Simulation summary

r²SCAN+U run on CdFeSc4O8 (cadmium iron scandium oxide) (space group F-43m, #216) finished: maximum magnetic moment on an individual atom = 3.43 μ_B, magnetisation μ_0M = 0.00 T, energy advantage of parallel spin alignment over the best alternative arrangement = -1 meV per magnetic atom